Formula  Space group  Case  Theory  Surface energy [J/m²]
PtBa2  R-3m, rhombohedral  (11-20)-oriented surface, 13.5 Å thin film  r2SCAN+SOC  0.53